| formula | case | theory | remark | result |
|---|---|---|---|---|
| an O vacancy with added F near the interface of Al2O3 on As-terminated In0.5Ga0.5As(001) | 1.8 Å into the amorphous Al2O3 from interface 1, the upper As-terminated (001) face of In0.5Ga0.5As against Al2O3 | TASK | one site in one model; a metastable level in HSE06; the same calculation in HSE06 missed its lab check | (+1/0) charge transition level above the VBM of In<sub>0.5</sub>Ga<sub>0.5</sub>As 0.43 eV; (0/-1) charge transition level above the VBM of In<sub>0.5</sub>Ga<sub>0.5</sub>As 0.58 eV |
| vacant In site close to the coherent, pseudomorphic In<sub>0.5</sub>Ga<sub>0.5</sub>As/InP(001) interface | d = 3.7 Å from interface 1 into InP, NN: 4 P | TASK | one site in one model; a metastable level in HSE06; the defect moves or rebonds away from this site; not converged with the cell's size; the same calculation in HSE06 missed its lab check | (0/-1) charge transition level above the VBM of In<sub>0.5</sub>Ga<sub>0.5</sub>As 0.70 eV; (-1/-2) charge transition level above the VBM of In<sub>0.5</sub>Ga<sub>0.5</sub>As 0.04 eV |